DFT results

compound	space group	method	density [g/cm³]	energy above competing phases [meV/atom]	states at Fermi level [per eV per atom]
TmNi4P2	P42/mnm	r2SCAN	8.86	-4	0.68